Calculated properties

Q: What does DD-PBE0 on HSE06 geometries give for the vacancy-Sn pair (V(N)–Sn(Ga)) in wurtzite gallium mononitride (charge +1, spin 1/2, about C1 symmetry, nucleus: Ga with 4 N at 1.93 to 1.95 Å, 3.13 Å from the atom with the most spin)?
A: The ⁶⁹Ga quadrupole coupling constant is -4.72 MHz and the spin density integrated over the atom's Voronoi cell is 0.007 electrons.